Simulation summary

Formula & Space group & System & Functional & Remark & net spin moment [Bohr magnetons per atom] \\
\hline
NiFe2Se4 & C2/m & - & DFT (r2SCAN) & doubtful & 0.5 \\
(110)-oriented Rh$_3$CoGa$_4$ surface & P4/mmm & 6.3 Å film & DFT (PBEsol) & - & 0.0 \\
KPrO$_2$ & R$\bar{3}$m & - & hybrid DFT (HSE06) & - & 0.5 \\
(11$\bar{2}$0)-oriented Ir$_2$CoZn surface & R3m & 4.0 Å film & DFT (r2SCAN) & - & 0.6 \\
(100)-oriented Sr$_2$CuCrO$_3$S surface & P4/nmm & 3.9 Å film & DFT (PBEsol) & - & 0.4 \\
(100)-oriented Cu$_2$Ru$_3$O$_8$ surface & C2/m & 9.4 Å film & r²SCAN+rVV10 & - & 0.2 \\
Cs$_2$MoOF$_5$ & - & (100)-cut slab, about 10 Å thick ({110} on the underlying cubic axes) & hybrid DFT (HSE06) & - & 0.1 \\
(100)-oriented NiFe surface & P4/nmm & 7.3 Å film & DFT (r2SCAN) & - & 1.8 \\